Calculated properties

[SevenNet-0 (machine-learned potential)] HfPtRhIn intermetallic (F-43m) (remark: doubtful: the cell is unstable against strain in DFT): C11 = 156.1 GPa, C12 = 172.1 GPa, C44 = 51.59 GPa
[r2SCAN meta-GGA] Cs2Al2SeS3 (Pm): ΔHf = -1.51 eV atom⁻¹
[r2SCAN meta-GGA] CeAu2Cd intermetallic (Fm-3m): magnetic moment per atom = 0.21 μB/atom
[HSE06 hybrid DFT] BaSr2Al3Sn3H3 (R3): calculated minimum direct band gap = 1.641 eV
[r2SCAN meta-GGA] WAuNi2 intermetallic (I-4m2): ΔHf = 0.24 eV atom⁻¹
[MACE-MPA-0 (machine-learned potential)] Nb5Fe intermetallic (P4/mmm), +1.6% (001) biaxial strain, out-of-plane dimension fixed: energy relative to the unstrained structure = 10.58 meV atom⁻¹, average of the two in-plane principal stresses (tension taken as positive) = 5.962 GPa
[optB86b-vdW] Ga6P2As3Sb (P3m1): ΔHf = -0.26 eV atom⁻¹
[HISS] Sc3Co2Zn intermetallic (P4/mmm) (remark: doubtful): volume per atom = 17.5 Å^3/atom
[HSEsol] sodium magnesium mercury fluoride Na2MgHgF6 (R3), uniaxial [1-100] strain of +0.5%: calculated E_gap = 4.91 eV
[PET-OMAD-S (machine-learned potential)] B2 YAu: bulk modulus B0 = 89 GPa
[HSE12s] silver cadmium tin sulfide Ag2CdSnS4 (Pm), uniaxial [100] strain of +3%: calculated minimum direct band gap = 0.551 eV
[r2SCAN meta-GGA] Ca4PtPd intermetallic (C2/m): θD^el = 145.4 K
[HSE06 hybrid DFT] MoZn8 intermetallic (I4/mmm): ΔHf = 0.09 eV atom⁻¹
[RPA@r²SCAN] wurtzite GaP (P63mc): ΔHf = -0.52 eV atom⁻¹; vs lab value: GaP (zincblende, F-43m): formation enthalpy = -100.2 kJ/mol (298 K)
[DFT-LDA] GaB4N4P (R3m) (remark: doubtful: it includes the strain energy of another functional's geometry): ΔHf = -0.75 eV atom⁻¹
[rVV10] PdSiS3 (C2/m), uniaxial [010] strain of -0.75%: volume per atom = 21.1 Å^3/atom
[DFT (PBEsol)] cesium strontium calcium bromide Cs2SrCaBr6 (Fm-3m): ΔHf = -2.12 eV atom⁻¹
[DFT (PBEsol)] CaAgGaTe3 (Cm) (remark: doubtful: the gap is so narrow that the bands may be inverted): electron band mass = 0.12 mₑ
[SevenNet-0 (machine-learned potential)] V2MoFe intermetallic (Fm-3m), fixed V2CrFe cell: lowest q = 0 optical phonon frequency ν_opt (minus sign if imaginary) = 157.8 1/cm
[r²SCAN+SOC] V2Ir3 intermetallic (Immm), external pressure of 12 GPa: DOS within ~0.2 eV of EF = 0.880 states/eV per atom
[PET-OMAD-S (machine-learned potential)] CsLi2TeCl (I4mm) (remark: without LO-TO splitting): highest Γ-point phonon frequency = 379 1/cm
[HSE06 hybrid DFT] In4Al2AsPSb4 (C2), external pressure of 2 GPa: calculated minimum direct band gap = 0.832 eV
[PBEsol on HSE06 bands + SOC] SrCaS2 (P4/mmm), +1.5% biaxial strain in the (001) plane: directionally averaged electron mobility at 300 K = 46.71 cm2/V·s, mean μe in the strained plane at 300 K = 48.41 cm2/V·s, electron mobility perpendicular to the strained plane at 300 K = 43.31 cm2/V·s
[DFT-LDA] AlBAs2 (P-4m2), uniaxial [001] strain of +0.8%: energy relative to the unstrained structure = 0.523 meV atom⁻¹, uniaxial stress (+ tensile, − compressive) = 1.291 GPa